Computed values

compound	space group	method	result
V₃B₂(201) grown on Au(110)	-	r2SCAN+rVV10	work of separation per unit area 3.24 J m-2; minimum interfacial distance 2.21 Å; CPD -0.451 eV
Ba₄As₂O(001) grown on SiO₂(110) (I4̄2d)	-	r2SCAN+rVV10	minimum interfacial distance 2.29 Å
KPrO₂(101̄4) grown on Si(110)	-	r2SCAN+rVV10	work of separation per unit area 0.835 J m-2; minimum interfacial distance 1.63 Å; interfacial dipole -2.45 eV
CdTe(110)/CaTe(100) junction	-	r2SCAN+rVV10 with HSE06 band edges	valence band offset (film relative to the substrate) 0.0513 eV; conduction band offset (film relative to the substrate) -0.682 eV
Y₃Al₅O₁₂(110)/LaYO₃(100) junction	-	r2SCAN+rVV10 with HSE06 band edges	valence band offset (film relative to the substrate) -0.557 eV; conduction band offset (film relative to the substrate) -0.666 eV
YB₄(110) grown on Co₂MnSi(211)	-	r2SCAN+rVV10	work of separation per unit area 3.58 J m-2; minimum interfacial distance 1.94 Å; CPD 0.152 eV
4H SiC(112̄0)/hexagonal CdSe(112̄0) junction	-	r2SCAN+rVV10 with HSE06 band edges	valence band offset (film relative to the substrate) -0.452 eV; conduction band offset (film relative to the substrate) 1.23 eV
Sc8ZrN6	C2/m	r2SCAN	bulk modulus K 146 GPa